First-principles data

cassiterite (tin(IV) oxide), Sn-site Co, charge 0, spin 1/2, about D2h symmetry, nucleus: Sn with 6 O at 2.05 to 2.08 Å, 3.15 Å from the atom with the most spin, mean of 2 alike by hybrid DFT (HSE06) (remark: the isotropic part lacks core polarization) -> ¹¹⁹Sn isotropic hyperfine parameter -21.3 MHz, A_dip(¹¹⁹Sn) (A∥ = A_iso + 2A_dip) -1.20 MHz